PBEsol ΔSCF on r2SCAN geometries predicts that Al-site Hf complexed with a native N interstitial in wurtzite aluminum nitride (charge -2, atom: Hf with 5 N at 2.07 to 2.12 Å, part of the defect) (remark: such values missed their lab check, which had only other elements; the frozen core may make Hf's shifts 10 to 20% too large) has a ΔE_B(Hf 4f) relative to Hf_Al (q = +1) of -2.28 eV.

PBEsol ΔSCF on r2SCAN geometries predicts that La-site Hf complexed with an O-site vacancy in hexagonal lanthanum oxide (charge +3, on the O site with 4 La at 2.37 to 2.45 Å, atom: Hf with 6 O at 2.12 to 2.16 Å, part of the defect) (remark: such values missed their lab check, which had only other elements; the frozen core may make Hf's shifts 10 to 20% too large) has a ΔE_B(Hf 4f) relative to Hf_La (q = +1) of 0.06 eV.

PBEsol ΔSCF on r2SCAN geometries predicts that a Hf atom (bonded to 6 O at 2.06 to 2.25 Å and 1 H at 2.15 Å; bonded to the added H; 2.7 Å into the monoclinic HfO2(010) from the electrode's outer plane) at interstitial H (1.3 Å outside the electrode's outer plane) in a stack of monoclinic HfO2(010) film with W(110) top and bottom electrodes and 5.6 × 10¹⁴ cm⁻² of extra oxygen (remark: atoms' shifts narrowly missed their lab check; one small model of the interface; without the defect, a final state screened by an electron from the metal, up to 1 eV under the poorly screened one; a final state screened by an electron from the metal, up to 1 eV under the poorly screened one; the frozen core made Hf's shifts 21% too large in test molecules) has a defect-induced shift in the Hf 4f binding energy of the same atom of 0.18 eV, a contribution of initial-state effects to the hafnium 4f XPS shift compared with the same atom without the defect of 0.19 eV and a final-state contribution to the Hf 4f core-level shift relative to the same atom without the defect of -0.01 eV.

PBEsol ΔSCF on HSE06 geometries predicts that a Hf atom (bonded to 6 O at 2.00 to 2.31 Å and 1 F at 2.66 Å; bonded to the added F; 3.1 Å into the amorphous HfO2 from the interface) at an O vacancy with added F (charge +1; 0.5 Å into the amorphous HfO2 from the interface) in a stack of HfO2/Si(001) (remark: atoms' shifts narrowly missed their lab check; one small model of the interface; a final state kept from drawing electrons into an empty level; the frozen core made Hf's shifts 21% too large in test molecules) has a Hf 4f core-electron binding energy shift (ΔCEBE), zeroed at the interior average of the amorphous HfO2 film without the defect of 0.08 eV, an initial-state Hf 4f CLS vs. the mean line of the defect-free a-HfO2 interior of 0.10 eV and a final-state contribution to the Hf 4f core-level shift relative to the mean line inside defect-free amorphous HfO2 of -0.02 eV.

r2SCAN ΔSCF predicts that B on Si's site next to F on O's site in HfSiO4 (I41/amd) (charge 0, atom: Hf with 7 O at 2.09 to 2.30 Å and 1 F at 2.21 Å, 2.2 Å from the defect) (remark: such values missed their lab check, which had only other elements; the frozen core may make Hf's shifts 10 to 20% too large) has a Hf 4f binding energy shift with respect to the pristine bulk of 0.21 eV, an initial-state term of ΔE_B(Hf 4f) (defective minus perfect crystal) of 0.18 eV and a final-state term of the Hf 4f CLS (referenced to the defect-free bulk) of 0.03 eV.

r2SCAN ΔSCF on HSE06 geometries gives a Hf atom (bonded to 6 O at 1.97 to 2.20 Å; 4.9 Å into the amorphous HfO2 from the SiO2/HfO2 interface nearest the channel's upper face) in a stack of HfO2/SiO2 bilayer on (001) silicon (remark: atoms' shifts narrowly missed their lab check; one small model of the interface; a final state kept from drawing electrons into an empty level; the frozen core made Hf's shifts 21% too large in test molecules) a Hf 4f chemical shift from the average binding energy in the bulk-like region of the amorphous HfO2 of 0.05 eV.

PBEsol ΔSCF on r2SCAN geometries predicts that Hf on Al's site next to N on O's site in rhombohedral LaAlO3 (R-3c) (charge +2, atom: Hf with 5 O at 2.01 to 2.03 Å and 1 N at 2.13 Å, part of the defect) (remark: such values missed their lab check, which had only other elements; the frozen core may make Hf's shifts 10 to 20% too large) has a ΔE_B(Hf 4f) relative to Hf_Al (q = +1) of 0.20 eV.

PBEsol ΔSCF on r2SCAN geometries gives Hf-site In complexed with O-site S in baddeleyite-type hafnium oxide (charge -1, on the O site with 3 Hf at 2.04 to 2.14 Å, atom: Hf with 6 O at 2.04 to 2.27 Å and 1 S at 2.53 Å, 2.5 Å from the defect) (remark: such values missed their lab check, which had only other elements; the frozen core may make Hf's shifts 10 to 20% too large) a Hf 4f binding energy shift with respect to the pristine bulk of -0.32 eV.

PBEsol ΔSCF on HSE06+D3(BJ) geometries gives a Hf atom (bonded to 6 O at 1.96 to 2.30 Å; 1.9 Å from the defect's centre; 2.2 Å into the amorphous HfO2 from the interface) at an O vacancy (charge +2; 1.1 Å into the amorphous HfO2 from the interface) in a stack of a-HfO2 on monolayer MoS2 (remark: atoms' shifts narrowly missed their lab check; one small model of the interface; the defect has rebonded away from its first site; the frozen core made Hf's shifts 21% too large in test molecules) a Hf 4f core-electron binding energy shift (ΔCEBE), zeroed at the interior average of the amorphous HfO2 film without the defect of 0.66 eV, an initial-state Hf 4f CLS vs. the mean line of the defect-free a-HfO2 interior of 0.70 eV and a final-state contribution to the Hf 4f core-level shift relative to the mean line inside defect-free amorphous HfO2 of -0.04 eV.

PBEsol ΔSCF on HSE06 geometries predicts that a Hf atom (bonded to 6 O at 2.02 to 2.26 Å; 3.1 Å from the defect's centre; 3.6 Å into the amorphous HfO2 from the interface) at an O vacancy with added S (charge +6; 2.2 Å into the amorphous HfO2 from the interface) in a stack of a-HfO2 on a-In2O3 (remark: atoms' shifts narrowly missed their lab check; one small model of the interface; includes a wider rearrangement of the stack; the frozen core made Hf's shifts 21% too large in test molecules) has a defect-induced shift in the Hf 4f binding energy of the same atom of 0.99 eV, a contribution of initial-state effects to the hafnium 4f XPS shift compared with the same atom without the defect of 1.06 eV and a final-state contribution to the Hf 4f core-level shift relative to the same atom without the defect of -0.07 eV.

HSE06 ΔSCF on r2SCAN geometries gives Si-site Hf complexed with N-site O in β-silicon nitride (charge +1, on the N site with 3 Si at 1.73 Å, atom: Hf with 4 N at 1.97 to 2.76 Å and 1 O at 2.04 Å, part of the defect) (remark: such values missed their lab check, which had only other elements; the frozen core may make Hf's shifts 10 to 20% too large) a ΔE_B(Hf 4f) relative to Hf_Si (q = 0) of 1.20 eV.

LAK ΔSCF on r2SCAN geometries gives a Hf atom (bonded to 5 O at 1.99 to 2.25 Å, 1 F at 2.11 Å and 1 Pt at 3.20 Å; bonded to the added F; 3.0 Å into the monoclinic HfO2(010) from the electrode's outer plane) at F on O's site (2.4 Å into the monoclinic HfO2(010) from the electrode's outer plane) in a stack of monoclinic HfO2(010) between Pt(111) electrodes (remark: atoms' shifts narrowly missed their lab check; one small model of the interface; the shift's zero is unsure by a few tenths of an eV; the frozen core made Hf's shifts 21% too large in test molecules) a ΔE_B(Hf 4f) with respect to the mean E_B 3 to 5.5 Å from the metal in monoclinic HfO2(010) without the defect of 0.06 eV.

r2SCAN ΔSCF gives a Hf atom (bonded to 6 O at 2.05 to 2.26 Å and 1 N at 2.09 Å; bonded to the added N; 3.2 Å into the monoclinic HfO2(010) from the electrode's outer plane) at N on O's site (1.7 Å into the monoclinic HfO2(010) from the electrode's outer plane) in a stack of monoclinic HfO2(010) film with Mo(110) top and bottom electrodes and 5.6 × 10¹⁴ cm⁻² of extra oxygen (remark: atoms' shifts narrowly missed their lab check; one small model of the interface; the shift's zero is unsure by a few tenths of an eV; the frozen core made Hf's shifts 21% too large in test molecules) a ΔE_B(Hf 4f) with respect to the mean E_B 3 to 5.5 Å from the metal in monoclinic HfO2(010) without the defect of -0.81 eV.

HSE06 ΔSCF on HSE06+D3(BJ) geometries gives a Hf atom (bonded to 5 O at 1.91 to 2.18 Å and 1 Cl at 2.74 Å; bonded to the added Cl; 2.3 Å into the amorphous HfO2 from the interface) at an O dangling bond (backed by two Hf) with Cl in place of the O (charge 0; 1.0 Å into the amorphous HfO2 from the interface) in a stack of a-HfO2 on monolayer WS2 (remark: atoms' shifts narrowly missed their lab check; one small model of the interface; the frozen core made Hf's shifts 21% too large in test molecules) a defect-induced shift in the Hf 4f binding energy of the same atom of -0.02 eV.

PBEsol ΔSCF on HSE06+D3(BJ) geometries gives a Hf atom (bonded to 6 O at 1.99 to 2.21 Å and 1 Cl at 2.64 Å; bonded to the added Cl; 2.3 Å into the amorphous HfO2 from the interface) at an O dangling bond (backed by two Hf) with Cl in place of the O (charge 0; 0.9 Å into the amorphous HfO2 from the interface) in a stack of a-HfO2 on monolayer WSe2 (remark: atoms' shifts narrowly missed their lab check; one small model of the interface; the frozen core made Hf's shifts 21% too large in test molecules) a Hf 4f core-electron binding energy shift (ΔCEBE), zeroed at the interior average of the amorphous HfO2 film without the defect of -0.10 eV, an initial-state Hf 4f CLS vs. the mean line of the defect-free a-HfO2 interior of 0.01 eV and a final-state contribution to the Hf 4f core-level shift relative to the mean line inside defect-free amorphous HfO2 of -0.11 eV.

PBEsol ΔSCF on HSE06 geometries predicts that a Hf atom (bonded to 5 O at 2.01 to 2.13 Å; 2.3 Å from the defect's centre; 1.0 Å into the amorphous HfO2 from the interface) at an O vacancy (charge 0; 0.4 Å into the amorphous HfO2 from the interface) in a stack of amorphous HfO2 on amorphous In3GaZn2O8 (remark: atoms' shifts narrowly missed their lab check; one small model of the interface; the frozen core made Hf's shifts 21% too large in test molecules) has a Hf 4f core-electron binding energy shift (ΔCEBE), zeroed at the interior average of the amorphous HfO2 film without the defect of 0.08 eV, an initial-state Hf 4f CLS vs. the mean line of the defect-free a-HfO2 interior of 0.22 eV and a final-state contribution to the Hf 4f core-level shift relative to the mean line inside defect-free amorphous HfO2 of -0.14 eV.

r2SCAN ΔSCF predicts that O-site F complexed with Hf-site Ta in HZO (Pc, #7) (polar orthorhombic phase, Hf and Zr in alternate (001) planes, charge -2, on the O site with 2 Hf at 2.13 to 2.25 Å and 2 Zr at 2.13 to 2.26 Å, atom: Hf with 6 O at 2.05 to 2.21 Å and 1 F at 2.18 Å, 2.2 Å from the defect) (remark: such values missed their lab check, which had only other elements; the frozen core may make Hf's shifts 10 to 20% too large; less sure, as charge may have moved towards the hole) has a Hf 4f binding energy shift with respect to the pristine bulk of -0.28 eV and a final-state term of the Hf 4f CLS (referenced to the defect-free bulk) of -0.15 eV.

HSE06 ΔSCF predicts that a Hf atom (bonded to 6 O at 2.00 to 2.20 Å; 2.5 Å from the defect's centre; 4.9 Å into the amorphous HfO2 from the interface) at an O vacancy (charge +2; 3.3 Å into the amorphous HfO2 from the interface) in a stack of amorphous HfO2 on amorphous InGaZnO4 (remark: atoms' shifts narrowly missed their lab check; one small model of the interface; the frozen core made Hf's shifts 21% too large in test molecules) has a defect-induced shift in the Hf 4f binding energy of the same atom of 0.37 eV.